First-principles data

With DFT (r2SCAN), we obtain for Sc3AgN in Pm-3m an orientationally averaged unscreened plasma frequency of 2.257 eV, a mean ρ_0 × λ over crystal directions of 10.29 10⁻¹⁶ Ω m², a Poisson's ratio from the Hill-averaged bulk and shear moduli of 0.397, a polycrystalline longitudinal sound velocity of 5.436 km s⁻¹, an isotropic aggregate V_S of 2.251 km s⁻¹ and a Debye temperature Θ_D from the average sound velocity of 293.4 K.

With DFT-PBEsol, we obtain for AlB2-type TiB2 in P6/mmm (remark: doubtful) an orientationally averaged unscreened plasma frequency of 3.525 eV, an ω_p (basal plane) of 3.620 eV and a free-carrier plasma energy in the c direction of 3.326 eV.

With DFT (r2SCAN), we obtain for AgSn2 in Fm-3m (on the lattice of PtSn2) an orientationally averaged unscreened plasma frequency of 8.596 eV and a mean ρ_0 × λ over crystal directions of 8.871 10⁻¹⁶ Ω m².

With DFT-PBEsol, we obtain for cubic TaNb2 in Fd-3m an orientationally averaged unscreened plasma frequency of 4.365 eV, a mean ρ_0 × λ over crystal directions of 12.80 10⁻¹⁶ Ω m², a Poisson's ratio from the Hill-averaged bulk and shear moduli of 0.354, a polycrystalline longitudinal sound velocity of 4.972 km s⁻¹, an isotropic aggregate V_S of 2.362 km s⁻¹ and a Debye temperature Θ_D from the average sound velocity of 301.4 K.

Calculations on AuCu3-type YIn3 with DFT-PBEsol yield an orientationally averaged unscreened plasma frequency of 6.440 eV, a mean ρ_0 × λ over crystal directions of 10.78 10⁻¹⁶ Ω m², a Poisson's ratio from the Hill-averaged bulk and shear moduli of 0.291, a polycrystalline longitudinal sound velocity of 3.692 km s⁻¹, an isotropic aggregate V_S of 2.003 km s⁻¹ and a Debye temperature Θ_D from the average sound velocity of 231.3 K.

With DFT (r2SCAN), we obtain for trigonal V2C in P-3m1 (remark: doubtful) an orientationally averaged unscreened plasma frequency of 2.704 eV, an ω_p (basal plane) of 2.673 eV, a free-carrier plasma energy in the c direction of 2.764 eV, a mean ρ_0 × λ over crystal directions of 21.96 10⁻¹⁶ Ω m² and a c-axis resistivity–mean free path product of 20.97 10⁻¹⁶ Ω m².

With DFT (r2SCAN), we obtain for cubic ScAl3 in Pm-3m (on the lattice of RhAl3) an orientationally averaged unscreened plasma frequency of 6.382 eV, a mean ρ_0 × λ over crystal directions of 11.89 10⁻¹⁶ Ω m², a Poisson's ratio from the Hill-averaged bulk and shear moduli of 0.213, a polycrystalline longitudinal sound velocity of 9.806 km s⁻¹, an isotropic aggregate V_S of 5.920 km s⁻¹ and a Debye temperature Θ_D from the average sound velocity of 804.5 K. When unstrained ScAl3 (L1_2, Pm-3m) is measured, the Poisson's ratio is 0.22 (298 K).

Calculations on hexagonal LuAuGe in P63mc with DFT-PBEsol yield an orientationally averaged unscreened plasma frequency of 1.711 eV, an ω_p (basal plane) of 1.886 eV, a free-carrier plasma energy in the c direction of 1.292 eV, a mean ρ_0 × λ over crystal directions of 79.83 10⁻¹⁶ Ω m², an ab-plane ρ × λ of 67.86 10⁻¹⁶ Ω m² and a c-axis resistivity–mean free path product of 123.3 10⁻¹⁶ Ω m².

Calculations on tetragonal TaMo3 in P4/mmm with DFT-PBEsol yield an orientationally averaged unscreened plasma frequency of 7.790 eV, an ω_p (basal plane) of 7.780 eV, a free-carrier plasma energy in the c direction of 7.809 eV, a mean ρ_0 × λ over crystal directions of 7.170 10⁻¹⁶ Ω m², an ab-plane ρ × λ of 7.191 10⁻¹⁶ Ω m² and a c-axis resistivity–mean free path product of 7.126 10⁻¹⁶ Ω m².

With DFT-PBEsol, we obtain for tetragonal NaMgGe in P4/nmm an orientationally averaged unscreened plasma frequency of 3.985 eV, an ω_p (basal plane) of 4.691 eV, a free-carrier plasma energy in the c direction of 1.901 eV, a mean ρ_0 × λ over crystal directions of 18.79 10⁻¹⁶ Ω m², an ab-plane ρ × λ of 14.01 10⁻¹⁶ Ω m² and a c-axis resistivity–mean free path product of 59.18 10⁻¹⁶ Ω m².

Calculations on orthorhombic MoGeSi in Fdd2 with DFT (r2SCAN) yield an orientationally averaged unscreened plasma frequency of 1.884 eV and a mean ρ_0 × λ over crystal directions of 52.19 10⁻¹⁶ Ω m².

Calculations on L12 Ag3Au in Pm-3m with DFT-PBEsol yield an orientationally averaged unscreened plasma frequency of 8.630 eV and a mean ρ_0 × λ over crystal directions of 9.143 10⁻¹⁶ Ω m².

Calculations on B2 CaCd in Pm-3m with DFT-PBE yield an orientationally averaged unscreened plasma frequency of 6.030 eV, a mean ρ_0 × λ over crystal directions of 10.90 10⁻¹⁶ Ω m², a Poisson's ratio from the Hill-averaged bulk and shear moduli of 0.246, a polycrystalline longitudinal sound velocity of 3.596 km s⁻¹, an isotropic aggregate V_S of 2.086 km s⁻¹ and a Debye temperature Θ_D from the average sound velocity of 225.8 K.

With RPBE, we obtain for CsCl-type SrCd (+2.25% shear strain between [001] and [110]) (remark: doubtful: the differences between the cells may be largely numerical noise or rounding) an orientationally averaged unscreened plasma frequency of 4.963 eV and a mean ρ_0 × λ over crystal directions of 14.80 10⁻¹⁶ Ω m².

With DFT-PBEsol, we obtain for rhombohedral Sb in R-3m (-1% biaxial strain in the (0001) plane) an orientationally averaged unscreened plasma frequency of 2.380 eV, an ω_p (basal plane) of 2.530 eV, a free-carrier plasma energy in the c direction of 2.044 eV, a mean ρ_0 × λ over crystal directions of 65.43 10⁻¹⁶ Ω m², an ab-plane ρ × λ of 60.57 10⁻¹⁶ Ω m² and a c-axis resistivity–mean free path product of 77.93 10⁻¹⁶ Ω m².

Calculations on D022 NbPd3 in I4/mmm (+1.2% shear strain between [001] and [110]) with DFT-PBEsol (remark: doubtful: the differences between the cells may be largely numerical noise or rounding) yield an orientationally averaged unscreened plasma frequency of 4.439 eV and a mean ρ_0 × λ over crystal directions of 13.44 10⁻¹⁶ Ω m².